| Compound | Symmetry | Case | Functional | Remark | Formation enthalpy [eV] |
|---|---|---|---|---|---|
| spinel magnesium gallate | - | neutral missing Mg atom, 28-atom supercell, referenced to the pure elements | revPBE | doubtful: it includes the strain energy of another functional's geometry | 8.4 |
| monoclinic SnSi₄CGe₄ | Cm, no. 8 | neutral missing Ge atom (site 4 of 4), 30-atom supercell, referenced to the pure elements | BLYP | doubtful: it includes the strain energy of another functional's geometry | 0.9 |
| monoclinic Pt₃PdSi₄ | Pm, no. 6 | neutral missing Si atom (site 1 of 4), 32-atom supercell, referenced to the pure elements | WC | doubtful: it includes the strain energy of another functional's geometry | 1.2 |
| TiMoN2 | P63/mmc | neutral Ti vacancy, 32-atom cell, from the pure elements | MACE-MPA-0 (machine-learned potential) | - | 2.8 |
| monoclinic TiZnTe₄ | P2/m, no. 10 | neutral missing Te atom (4-fold site), 24-atom supercell, referenced to the pure elements | PBEsol | - | 1.1 |
| Al3BN4 | P-42m | neutral Li interstitial, under +2.4% of biaxial strain in the (001) plane, 32-atom cell, from the pure elements | PBEsol | - | 1.5 |
| trigonal CdZn₂S₃ | P3m1, no. 156 | neutral missing Zn atom (site 1 of 4), 36-atom supercell, referenced to the pure elements | PET-MAD-S 1.6 (machine-learned potential) | - | 4.4 |
| rhombohedral ordered CdS₀.₅Se₀.₅ | R3̄m, no. 166 | neutral missing S atom, 28-atom supercell, referenced to the pure elements | PBE | - | 1.6 |